Calculated properties

Task: estimate the MACE-MPA-0 (machine-learned potential) result for rhombohedral HfO8SiZr2 (R-3m).
Answer: volume 10.4 Å³/atom

Q: What does DFT (PBEsol) give for monoclinic HfO8Ti2V (P2)?
A: The net moment is 0.08 μB/atom.